{"formula": "Te-Ga-Ga-Se-Se-Ga-Ga-Te (bottom to top) Ga₂SeTe bilayer of GaSe-type layers in AbbA BccB stacking", "case": "sites lettered from the bottom, anions in capitals", "xc": "HSE06 on r²SCAN+rVV10 geometries", "remark": "not checked against measurements", "energy of the top of the valence band measured from the vacuum level on the upper side, at 0.07 of the distance from Γ to K [eV]": -5.448, "layer-projected weight of the valence band maximum (VBM) on layer 1 from the bottom [%]": 50, "layer-projected weight of the valence band maximum (VBM) on layer 2 from the bottom [%]": 50, "conduction band minimum at Γ relative to the top vacuum level [eV]": -3.615, "layer-resolved CBM weight (layer 1, numbered bottom to top) [%]": 48, "layer-resolved CBM weight (layer 2, numbered bottom to top) [%]": 52}
{"formula": "bilayer of GaSe-type GaInS2 (S-Ga-In-S from the bottom) on SnS2 in AbC BccB stacking", "case": "sites lettered from the bottom, anions in capitals, strained to a common lattice", "xc": "DFT (LDA)", "remark": "not checked against measurements", "VB edge position relative to E_vac on the upper side [eV]": -6.653, "conduction band minimum relative to the top vacuum level [eV]": -5.798}
{"formula": "a bilayer of H-WSTe (S-W-Te from the bottom) in AbA CbC stacking", "case": "sites lettered from the bottom, anions in capitals", "xc": "DFT (LDA)", "remark": "not checked against measurements", "VB edge position relative to E_vac on the upper side [eV]": -3.523, "conduction band minimum relative to the top vacuum level [eV]": -3.293}
{"formula": "a bilayer of PtSSe (Se-Pt-S from the bottom) on ZrS2 in AbC BaC stacking", "case": "sites lettered from the bottom, anions in capitals, strained to a common lattice", "xc": "rev-vdW-DF2", "remark": "not checked against measurements", "VB edge position relative to E_vac on the upper side [eV]": -6.558, "conduction band minimum relative to the top vacuum level [eV]": -6.308}